Simulation summary

compound; case; theory; remark; result
reaction Ir(C2H4)2(Cp)* + H* → Ir(C2H4)2* + CpH* on Si-terminated IrSi(011) (axes b < a < c); -; harmonic transition-state theory on optB88-vdW//rev-vdW-DF2; "the same calculation in rev-vdW-DF2 missed its lab check on barriers; an adsorbed state has a lower form, perhaps behind a barrier; the path may rise further; only an estimate, as no saddle converged"; "log10 of the forward rate coefficient in s⁻¹ per surface site at 200 °C, for unit coverages of the reactants 2.6; log10 of the forward rate coefficient in s⁻¹ per surface site at 300 °C, for unit coverages of the reactants 4.6; log10 of the forward rate coefficient in s⁻¹ per surface site at 400 °C, for unit coverages of the reactants 6.0"
the reaction CH2C(N)CHO* + O* → CH2C(N)CO* + OH* on Cu(111); -; harmonic transition-state theory on RPBE//rev-vdW-DF2; -; "log10 of the forward rate coefficient in s⁻¹ per surface site at 200 °C, for unit coverages of the reactants 0.8; log10 of the forward rate coefficient in s⁻¹ per surface site at 300 °C, for unit coverages of the reactants 3.1; log10 of the forward rate coefficient in s⁻¹ per surface site at 400 °C, for unit coverages of the reactants 4.8; log10 of the reverse reaction rate per site in s⁻¹ at unit coverages and 300 °C 4.5"
fluorine transfer from adsorbed Ta(NH₂)F₂ to the N-terminated ε-TaN(10-11) surface to form adsorbed Ta(NH₂)F; -; harmonic transition-state theory on RPBE//rev-vdW-DF2; -; "decadic logarithm of the forward rate coefficient in s⁻¹ at 200 °C 8.7; decadic logarithm of the forward rate coefficient in s⁻¹ at 300 °C 9.5; decadic logarithm of the forward rate coefficient in s⁻¹ at 400 °C 10.0; log10 of the reverse reaction rate per site in s⁻¹ at unit coverages and 300 °C 4.6"
reaction MoCp2* → Mo(Cp)* + (Cp)* on Si-terminated Mo3Si(110); -; harmonic transition-state theory on rev-vdW-DF2; this method missed its lab check on barriers; "decadic logarithm of the forward rate coefficient in s⁻¹ at 200 °C 10.3; decadic logarithm of the forward rate coefficient in s⁻¹ at 300 °C 10.8; decadic logarithm of the forward rate coefficient in s⁻¹ at 400 °C 11.2; log10 of the reverse reaction rate per site in s⁻¹ at unit coverages and 300 °C 0.6"
elementary step *Al(CH₃)₃ + *MoOCl₃ → *Al(CH₃)₃Cl + *MoOCl₂ on the Mo(110) surface; -; harmonic transition-state theory on rev-vdW-DF2; "this method missed its lab check on barriers; only an estimate, as no saddle converged"; "log10 of the forward rate coefficient in s⁻¹ per surface site at 200 °C, for unit coverages of the reactants 2.5; log10 of the forward rate coefficient in s⁻¹ per surface site at 300 °C, for unit coverages of the reactants 4.5; log10 of the forward rate coefficient in s⁻¹ per surface site at 400 °C, for unit coverages of the reactants 5.9"
surface reaction CH₃NH₂_ads → CH₃_ads + NH₂_ads at the Hf/N-terminated (100) surface of HfN; -; harmonic transition-state theory on optB88-vdW//rev-vdW-DF2; "the same calculation in rev-vdW-DF2 missed its lab check on barriers; the program warned about an electronic state"; "decadic logarithm of the forward rate coefficient in s⁻¹ at 200 °C -0.5; decadic logarithm of the forward rate coefficient in s⁻¹ at 300 °C 1.9; decadic logarithm of the forward rate coefficient in s⁻¹ at 400 °C 3.6; log10 of the reverse reaction rate per site in s⁻¹ at unit coverages and 300 °C -10.0; log10 of the probability of reaction per surface impingement from the gas at 300 °C -3.9"
the reaction Rh(CH2CHCH2)3* → Rh(CH2CHCH2)2(CH2CHCH)* + H* on Rh(111) precovered with 5.7 NH per nm²; 1.57 nm² cell; harmonic transition-state theory on RPBE//rev-vdW-DF2; "the barrier may be too low, as DFT didn't follow the whole path; DFT didn't follow the whole path; may be too fast, as any rise to the separated fragments isn't counted; the reactant is unbound in this method, so this means little"; "decadic logarithm of the forward rate coefficient in s⁻¹ at 200 °C -8.7; decadic logarithm of the forward rate coefficient in s⁻¹ at 300 °C -5.1; decadic logarithm of the forward rate coefficient in s⁻¹ at 400 °C -2.5"
N–Si bond cleavage in adsorbed SiN, leaving N* and Si*, on Al₃Ti(110) with Al termination; -; harmonic transition-state theory on optB88-vdW//rev-vdW-DF2; the same calculation in rev-vdW-DF2 missed its lab check on barriers; "decadic logarithm of the forward rate coefficient in s⁻¹ at 200 °C 7.2; decadic logarithm of the forward rate coefficient in s⁻¹ at 300 °C 8.1; decadic logarithm of the forward rate coefficient in s⁻¹ at 400 °C 8.8; log10 of the reverse reaction rate per site in s⁻¹ at unit coverages and 300 °C 8.3"
MoO₂(NH₂)Cl* → MoO₂(NH)Cl* + H* on the Mo/N-terminated β-Mo₂N(001) surface; -; harmonic transition-state theory on rev-vdW-DF2; this method missed its lab check on barriers; "decadic logarithm of the forward rate coefficient in s⁻¹ at 200 °C -1.3; decadic logarithm of the forward rate coefficient in s⁻¹ at 300 °C 1.2; decadic logarithm of the forward rate coefficient in s⁻¹ at 400 °C 3.0"
CH₂NH₂* → CH₂NH* + H* on Al/Sc-terminated Al₃Sc(111); -; harmonic transition-state theory on rev-vdW-DF2; this method missed its lab check on barriers; "decadic logarithm of the forward rate coefficient in s⁻¹ at 200 °C 3.3; decadic logarithm of the forward rate coefficient in s⁻¹ at 300 °C 5.0; decadic logarithm of the forward rate coefficient in s⁻¹ at 400 °C 6.1; log10 of the reverse reaction rate per site in s⁻¹ at unit coverages and 300 °C -1.0"
SiH(CH₃)₃* → Si(CH₃)₃* + H* on Ir(111); -; harmonic transition-state theory on optB88-vdW//rev-vdW-DF2; "the same calculation in rev-vdW-DF2 missed its lab check on barriers; the path may rise further; it probably has a faster way to split; only an estimate, as no saddle converged"; "decadic logarithm of the forward rate coefficient in s⁻¹ at 200 °C 10.4; decadic logarithm of the forward rate coefficient in s⁻¹ at 300 °C 10.7; decadic logarithm of the forward rate coefficient in s⁻¹ at 400 °C 11.0; log10 of the reverse reaction rate per site in s⁻¹ at unit coverages and 300 °C 0.0; log10 of the probability of reaction per surface impingement from the gas at 300 °C -0.1"
reaction Ru(dmbd)(CO)3* + O* → Ru(dmbd)(CO)2* + CO2* on Ru(0001) precovered with 7.5 O per nm²; 1.59 nm² cell, dmbd: 2,3-dimethylbutadiene; harmonic transition-state theory on r2SCAN+rVV10//rev-vdW-DF2; "the same calculation in rev-vdW-DF2 missed its lab check on clean surfaces' barriers; an adsorbed state may be short-lived; the barrier may be too high, as the path starts above the reactants' lowest state; only an estimate, as no saddle converged; may be too fast, as any rise to the separated fragments isn't counted"; "log10 of the forward rate coefficient in s⁻¹ per surface site at 200 °C, for unit coverages of the reactants -20.1; log10 of the forward rate coefficient in s⁻¹ per surface site at 300 °C, for unit coverages of the reactants -14.1; log10 of the forward rate coefficient in s⁻¹ per surface site at 400 °C, for unit coverages of the reactants -9.9"
the reaction PF3* → PF2* + F* on Al/Ni-terminated NiAl(110); -; harmonic transition-state theory on RPBE//rev-vdW-DF2; -; "decadic logarithm of the forward rate coefficient in s⁻¹ at 200 °C 5.1; decadic logarithm of the forward rate coefficient in s⁻¹ at 300 °C 6.5; decadic logarithm of the forward rate coefficient in s⁻¹ at 400 °C 7.5; log10 of the reverse reaction rate per site in s⁻¹ at unit coverages and 300 °C 5.1; log10 of the probability of reaction per surface impingement from the gas at 300 °C -6.3"
SiHI₂_ad → SiI₂_ad + H_ad on TiSi₂(021) (C49 phase, Si termination, axes b > c > a); -; harmonic transition-state theory on optB88-vdW//rev-vdW-DF2; "the same calculation in rev-vdW-DF2 missed its lab check on barriers; the surface itself rearranges; a lower path, on which other bonds change too, may exist"; "decadic logarithm of the forward rate coefficient in s⁻¹ at 200 °C 8.4; decadic logarithm of the forward rate coefficient in s⁻¹ at 300 °C 9.2; decadic logarithm of the forward rate coefficient in s⁻¹ at 400 °C 9.8"
CH₃N* → CH₂N* + H* on N/Ti-terminated TiN(100); -; harmonic transition-state theory on optB88-vdW//rev-vdW-DF2; the same calculation in rev-vdW-DF2 missed its lab check on barriers; "decadic logarithm of the forward rate coefficient in s⁻¹ at 200 °C 3.2; decadic logarithm of the forward rate coefficient in s⁻¹ at 300 °C 4.8; decadic logarithm of the forward rate coefficient in s⁻¹ at 400 °C 5.9; log10 of the reverse reaction rate per site in s⁻¹ at unit coverages and 300 °C 9.7"
CH₃C(CH₂)CH₃ + O → CH₃C(CH₂)CH₂ + OH reaction with all species adsorbed on W(110); -; harmonic transition-state theory on rev-vdW-DF2; this method missed its lab check on barriers; "log10 of the forward rate coefficient in s⁻¹ per surface site at 200 °C, for unit coverages of the reactants -0.6; log10 of the forward rate coefficient in s⁻¹ per surface site at 300 °C, for unit coverages of the reactants 1.7; log10 of the forward rate coefficient in s⁻¹ per surface site at 400 °C, for unit coverages of the reactants 3.3; log10 of the reverse reaction rate per site in s⁻¹ at unit coverages and 300 °C 5.2"
H₂O* + O* → 2 OH* on the Al/Co-terminated CoAl(110) surface; -; harmonic transition-state theory on rev-vdW-DF2; "this method missed its lab check on barriers; a lower minimum lies just before the saddle"; "log10 of the forward rate coefficient in s⁻¹ per surface site at 200 °C, for unit coverages of the reactants 13.0; log10 of the forward rate coefficient in s⁻¹ per surface site at 300 °C, for unit coverages of the reactants 13.1; log10 of the forward rate coefficient in s⁻¹ per surface site at 400 °C, for unit coverages of the reactants 13.0"
splitting of chemisorbed SiH₃F into adsorbed SiH₂F and a hydrogen adatom on Si-terminated MoSi₂(112) with the tetragonal structure; -; harmonic transition-state theory on optB88-vdW//rev-vdW-DF2; the same calculation in rev-vdW-DF2 missed its lab check on barriers; "decadic logarithm of the forward rate coefficient in s⁻¹ at 200 °C 8.1; decadic logarithm of the forward rate coefficient in s⁻¹ at 300 °C 8.7; decadic logarithm of the forward rate coefficient in s⁻¹ at 400 °C 9.1; log10 of the reverse reaction rate per site in s⁻¹ at unit coverages and 300 °C 0.6; log10 of the probability of reaction per surface impingement from the gas at 300 °C -3.5"
cyclo[C(CH₂CH₃)CH₂CH₂CH₂CH₂](a) → cyclo[C(CH₂CH₃)CH₂CH₂CH₂CH](a) + H(a) step on a CoSi₂(111) slab with Si termination; -; harmonic transition-state theory on rev-vdW-DF2; this method missed its lab check on barriers; "decadic logarithm of the forward rate coefficient in s⁻¹ at 200 °C 4.0; decadic logarithm of the forward rate coefficient in s⁻¹ at 300 °C 5.7; decadic logarithm of the forward rate coefficient in s⁻¹ at 400 °C 6.9; log10 of the reverse reaction rate per site in s⁻¹ at unit coverages and 300 °C 5.8"
decomposition of adsorbed CH₃CH to adsorbed CH₃ and adsorbed CH on the Co(0001) surface; -; harmonic transition-state theory on RPBE//rev-vdW-DF2; -; "decadic logarithm of the forward rate coefficient in s⁻¹ at 200 °C 1.3; decadic logarithm of the forward rate coefficient in s⁻¹ at 300 °C 3.4; decadic logarithm of the forward rate coefficient in s⁻¹ at 400 °C 4.8; log10 of the reverse reaction rate per site in s⁻¹ at unit coverages and 300 °C 3.8"
the reaction Rh(CH2CHCH2)2(CH2CHCH)* → Rh(CH2CHCH2)2* + CH2CHCH* on Si-terminated MnP-type RhSi(011) (axes b < a < c); -; harmonic transition-state theory on optB88-vdW//rev-vdW-DF2; "the same calculation in rev-vdW-DF2 missed its lab check on barriers; the saddle has no imaginary mode on a rigid slab; the barrier may be too low, as DFT didn't follow the whole path"; "decadic logarithm of the forward rate coefficient in s⁻¹ at 200 °C 6.0; decadic logarithm of the forward rate coefficient in s⁻¹ at 300 °C 7.3; decadic logarithm of the forward rate coefficient in s⁻¹ at 400 °C 8.3; log10 of the reverse reaction rate per site in s⁻¹ at unit coverages and 300 °C 0.8"
the reaction Ta(CH3)3Cl2* + AlI3* → Ta(CH3)3Cl* + AlClI3* on Al-terminated Al3Ta(110); -; harmonic transition-state theory on r2SCAN+rVV10//rev-vdW-DF2; "the same calculation in rev-vdW-DF2 missed its lab check on barriers; an adsorbed state has a lower form, perhaps behind a barrier; no saddle was found on the path; further bonds break past the saddle"; "log10 of the forward rate coefficient in s⁻¹ per surface site at 200 °C, for unit coverages of the reactants 7.6; log10 of the forward rate coefficient in s⁻¹ per surface site at 300 °C, for unit coverages of the reactants 9.0; log10 of the forward rate coefficient in s⁻¹ per surface site at 400 °C, for unit coverages of the reactants 9.9"
reaction (Cp)* → cyclo[CCHCHCHCH]* + H* on Al-terminated θ-CuAl2(001); -; harmonic transition-state theory on r2SCAN+rVV10//rev-vdW-DF2; "the same calculation in rev-vdW-DF2 missed its lab check on barriers; a much lower path may exist"; "decadic logarithm of the forward rate coefficient in s⁻¹ at 200 °C 0.6; decadic logarithm of the forward rate coefficient in s⁻¹ at 300 °C 2.6; decadic logarithm of the forward rate coefficient in s⁻¹ at 400 °C 4.0; log10 of the reverse reaction rate per site in s⁻¹ at unit coverages and 300 °C 1.1"
the reaction star-C4* → CCC* + C* on Si-terminated PtSi(011) (axes b < a < c); star-C4: three bare carbon atoms around a fourth; harmonic transition-state theory on RPBE//rev-vdW-DF2; the surface itself rearranges; "decadic logarithm of the forward rate coefficient in s⁻¹ at 200 °C 6.5; decadic logarithm of the forward rate coefficient in s⁻¹ at 300 °C 7.7; decadic logarithm of the forward rate coefficient in s⁻¹ at 400 °C 8.6; log10 of the reverse reaction rate per site in s⁻¹ at unit coverages and 300 °C -0.2"
the reaction RhH(PF3)3* → Rh(PF3)3* + H* on Al/Rh-terminated RhAl(110); -; harmonic transition-state theory on rev-vdW-DF2; this method missed its lab check on barriers; "decadic logarithm of the forward rate coefficient in s⁻¹ at 200 °C 12.2; decadic logarithm of the forward rate coefficient in s⁻¹ at 300 °C 12.4; decadic logarithm of the forward rate coefficient in s⁻¹ at 400 °C 12.6; log10 of the reverse reaction rate per site in s⁻¹ at unit coverages and 300 °C 10.6"
elementary step SiH₄(ads) + Br(ads) → SiH₃(ads) + HBr(ads) on the Si-terminated (10-12) surface of NbSi₂; -; harmonic transition-state theory on rev-vdW-DF2; "this method missed its lab check on barriers; the surface itself rearranges; a lower path, on which other bonds change too, may exist; only an estimate, as no saddle converged"; "log10 of the forward rate coefficient in s⁻¹ per surface site at 200 °C, for unit coverages of the reactants -5.3; log10 of the forward rate coefficient in s⁻¹ per surface site at 300 °C, for unit coverages of the reactants -2.0; log10 of the forward rate coefficient in s⁻¹ per surface site at 400 °C, for unit coverages of the reactants 0.4; log10 of the reverse reaction rate per site in s⁻¹ at unit coverages and 300 °C 7.6"
scission of SiH₂I₂* into SiH₂I* and I* on the (100) face of the δ phase of Ni₂Si terminated by Ni (axes b < a < c); -; harmonic transition-state theory on RPBE//rev-vdW-DF2; "an adsorbate has partly split; it probably has a faster way to split"; "decadic logarithm of the forward rate coefficient in s⁻¹ at 200 °C 9.6; decadic logarithm of the forward rate coefficient in s⁻¹ at 300 °C 10.1; decadic logarithm of the forward rate coefficient in s⁻¹ at 400 °C 10.5"
CH₂CNCH* → CHCNCH* + H* on Al/Ir-terminated IrAl(110); -; harmonic transition-state theory on RPBE//rev-vdW-DF2; -; "decadic logarithm of the forward rate coefficient in s⁻¹ at 200 °C 7.8; decadic logarithm of the forward rate coefficient in s⁻¹ at 300 °C 8.7; decadic logarithm of the forward rate coefficient in s⁻¹ at 400 °C 9.3; log10 of the reverse reaction rate per site in s⁻¹ at unit coverages and 300 °C 7.1"
dissociation of adsorbed SiH₃OC(CH₃)(CHC(CH₃)(O)) into adsorbed SiH₂OC(CH₃)(CHC(CH₃)(O)) and an adsorbed H atom on the (111) surface of Ni; -; harmonic transition-state theory on r2SCAN+rVV10//rev-vdW-DF2; "the same calculation in rev-vdW-DF2 missed its lab check on barriers; a lower, chelated state may have been missed; it probably has a faster way to split; no saddle was found on the path; further bonds break past the saddle"; "decadic logarithm of the forward rate coefficient in s⁻¹ at 200 °C 13.0; decadic logarithm of the forward rate coefficient in s⁻¹ at 300 °C 13.1; decadic logarithm of the forward rate coefficient in s⁻¹ at 400 °C 13.1"
the reaction AlH2(N(CH3)2)* → AlH2* + N(CH3)2* on Al-terminated γ-TiAl(110); -; harmonic transition-state theory on rev-vdW-DF2; this method missed its lab check on barriers; "decadic logarithm of the forward rate coefficient in s⁻¹ at 200 °C 4.8; decadic logarithm of the forward rate coefficient in s⁻¹ at 300 °C 6.3; decadic logarithm of the forward rate coefficient in s⁻¹ at 400 °C 7.4; log10 of the reverse reaction rate per site in s⁻¹ at unit coverages and 300 °C 8.7; log10 of the probability of reaction per surface impingement from the gas at 300 °C 0.0"
elementary step cyclo[C(CH₂CH₃)(SiH₂)CHCHCHCH]* → C5H4Et* + SiH₂* on the silicon-terminated NiSi₂(111) surface; -; harmonic transition-state theory on RPBE//rev-vdW-DF2; -; "decadic logarithm of the forward rate coefficient in s⁻¹ at 200 °C 3.3; decadic logarithm of the forward rate coefficient in s⁻¹ at 300 °C 5.0; decadic logarithm of the forward rate coefficient in s⁻¹ at 400 °C 6.2; log10 of the reverse reaction rate per site in s⁻¹ at unit coverages and 300 °C 0.5"